Simulation summary

Ni2 Sc1 Ti1 (No. 123), spin-orbit: if heavy
functional: r2SCAN
ω_log (r2SCAN, with any SOC correction): 11.8 meV
London magnetic penetration depth of the defect-free crystal (r2SCAN plus any SOC correction): 51 nm
coherence length ξ of the defect-free superconductor from r2SCAN, with any correction for spin-orbit interaction: 77 nm
r2SCAN pairing gap variation over the Fermi surface, with spin-orbit correction if any: 36 %
λ × mean-squared phonon energy from r2SCAN (SOC correction included, if any): 192 meV²
depairing current density Jd of the defect-free crystal: 49 MA/cm²

Sr2SnGeO6 (I4/m)
functional: HSE06
average volume per atom: 12 A^3/atom